Simulation summary

AgCsTeCl<sub>6</sub> (P312, no. 149)
functional: SevenNet-l3i5 (machine-learned potential)
stiffness matrix element C44: 3.42 GPa
Poisson's ratio ν<sub>H</sub> in the Hill approximation: 0.377
polycrystalline longitudinal sound velocity: 2.009 km s⁻¹
polycrystalline shear wave velocity: 0.892 km s⁻¹
Debye characteristic temperature from elastic data: 89.90 K

Al<sub>3</sub>In<sub>2</sub>RhY<sub>3</sub> (P-62m, no. 189)
functional: PET-MAD-S 1.6 (machine-learned potential)
stiffness matrix element C44: 72.33 GPa
Poisson's ratio ν<sub>H</sub> in the Hill approximation: 0.231
polycrystalline longitudinal sound velocity: 5.023 km s⁻¹
polycrystalline shear wave velocity: 2.972 km s⁻¹
Debye characteristic temperature from elastic data: 350.7 K

Sc2RuZn4 (P4/nmm)
functional: PET-OMat-S (machine-learned potential)
stiffness matrix element C44: 45.78 GPa
Poisson's ratio ν<sub>H</sub> in the Hill approximation: 0.278
polycrystalline longitudinal sound velocity: 5.045 km s⁻¹
polycrystalline shear wave velocity: 2.798 km s⁻¹
Debye characteristic temperature from elastic data: 364.2 K

VHf<sub>6</sub>As<sub>2</sub> (P-62m, no. 189)
functional: PET-MAD-S 1.6 (machine-learned potential)
stiffness matrix element C44: 88.29 GPa
Poisson's ratio ν<sub>H</sub> in the Hill approximation: 0.290
polycrystalline longitudinal sound velocity: 4.130 km s⁻¹
polycrystalline shear wave velocity: 2.246 km s⁻¹
Debye characteristic temperature from elastic data: 278.9 K

Nb<sub>7</sub>Ti (I4/mmm, no. 139)
functional: PET-OMAD-S (machine-learned potential)
stiffness matrix element C44: 12.07 GPa
Poisson's ratio ν<sub>H</sub> in the Hill approximation: 0.437
polycrystalline longitudinal sound velocity: 4.441 km s⁻¹
polycrystalline shear wave velocity: 1.489 km s⁻¹
Debye characteristic temperature from elastic data: 194.7 K

Al<sub>5</sub>NiCo<sub>2</sub> (R-3m, no. 166)
functional: MACE-MPA-0 (machine-learned potential)
stiffness matrix element C44: 40.86 GPa
Poisson's ratio ν<sub>H</sub> in the Hill approximation: 0.331

AlCo<sub>3</sub> (I4/mmm, no. 139)
functional: PET-OMat-S (machine-learned potential)
stiffness matrix element C44: 129.7 GPa
Poisson's ratio ν<sub>H</sub> in the Hill approximation: 0.340
polycrystalline longitudinal sound velocity: 6.015 km s⁻¹
polycrystalline shear wave velocity: 2.963 km s⁻¹
Debye characteristic temperature from elastic data: 440.3 K

ordered Hg<sub>0.2</sub>Zn<sub>0.8</sub>S<sub>0.6</sub>Te<sub>0.4</sub> (R3m, no. 160)
functional: SevenNet-l3i5 (machine-learned potential)
stiffness matrix element C44: 17.09 GPa
Poisson's ratio ν<sub>H</sub> in the Hill approximation: 0.342
polycrystalline longitudinal sound velocity: 3.781 km s⁻¹
polycrystalline shear wave velocity: 1.854 km s⁻¹
Debye characteristic temperature from elastic data: 210.9 K

CuNi<sub>8</sub> (I4/mmm, no. 139)
functional: EAM (force field)
stiffness matrix element C44: 121.8 GPa
Poisson's ratio ν<sub>H</sub> in the Hill approximation: 0.292
polycrystalline longitudinal sound velocity: 5.673 km s⁻¹
polycrystalline shear wave velocity: 3.076 km s⁻¹
Debye characteristic temperature from elastic data: 459.4 K

Ba2Sr7 (P-3m1)
functional: MACE-MPA-0 (machine-learned potential)
stiffness matrix element C44: 4.19 GPa
Poisson's ratio ν<sub>H</sub> in the Hill approximation: 0.332
polycrystalline longitudinal sound velocity: 2.401 km s⁻¹
polycrystalline shear wave velocity: 1.205 km s⁻¹
Debye characteristic temperature from elastic data: 105.1 K

AlTlSe<sub>2</sub> (I4/mcm, no. 140)
functional: r2SCAN+rVV10
stiffness matrix element C44: 16.02 GPa
Poisson's ratio ν<sub>H</sub> in the Hill approximation: 0.280
polycrystalline longitudinal sound velocity: 3.097 km s⁻¹
polycrystalline shear wave velocity: 1.712 km s⁻¹
Debye characteristic temperature from elastic data: 191.8 K

Sn<sub>3</sub>Au<sub>2</sub> (R-3c, no. 167)
functional: PET-OMat-S (machine-learned potential)
stiffness matrix element C44: 10.06 GPa
Poisson's ratio ν<sub>H</sub> in the Hill approximation: 0.426
polycrystalline longitudinal sound velocity: 2.723 km s⁻¹
polycrystalline shear wave velocity: 0.976 km s⁻¹
Debye characteristic temperature from elastic data: 111.6 K